Calculated properties

compound & system & method & remark & Hf 4f7/2 binding energy shift relative to the substrate peak [eV] & Hf 4f7/2 initial-state shift vs. the substrate line [eV] & final-state component of the Hf 4f7/2 CLS (referenced to the substrate line) [eV] \\
\hline
amorphous HfO$_{2}$ with 6.7 OH groups/nm² & surface Hf atom (bonded to 6 O, and to N of the adsorbate; 3.0 Å below the adsorbate-free surface's top heavy atom) beside reacted Hf(NMe2)4 (turned into C8H25HfN4 (with H from the slab, on Hf and O)), coverage = 0.84/nm2 & r2SCAN ΔSCF on r2SCAN+rVV10 geometries & its lab check passed, but had no case like this; one small patch, and a learned potential made the glass; other products may be lower; less sure for a transition metal in a compound & 0.47 & 0.52 & -0.05 \\